DFT results

| Formula | Space group | Case | Functional | Remark | Orbital MR (B ⊥ I, Bλ = 100 T nm, three-axis average) [%] | Orbital MR (B ⊥ I, Bλ = 1000 T nm, three-axis average) [%] | Ordinary (orbital) longitudinal magnetoresistance averaged over three axes at a field–mean-free-path product of 100 T nm [%] | Ordinary (orbital) longitudinal magnetoresistance averaged over three axes at a field–mean-free-path product of 1000 T nm [%] |
|---|---|---|---|---|---|---|---|---|
| rhombohedral Y2Rh3Ge | R-3m | crystal structure from r2SCAN | PBEsol + Boltzmann transport with a constant mean free path | not checked against measurements | 0.74 | 25 | 0.45 | 18 |
| orthorhombic TaNiAs | Pnma | relaxed using the r2SCAN functional, b the shortest axis and c the longest | LAK + Boltzmann transport with a constant mean free path | not checked against measurements | 8.2 | 210 | 4.1 | 50 |
| orthorhombic La2Te5 | Cmcm | at the r2SCAN equilibrium geometry, lattice constants ordered a < c < b | PBEsol + Boltzmann transport with a constant mean free path | not checked against measurements; without dispersion, so weakly bound layers or chains may lie too far apart | 3.4 | 200 | 3.8 | 19 |
| tetragonal ZrTi2Ga4 | I4/mmm | crystal structure from r2SCAN | LAK + Boltzmann transport with a constant mean free path | not checked against measurements | 0.85 | 32 | 0.31 | 9.3 |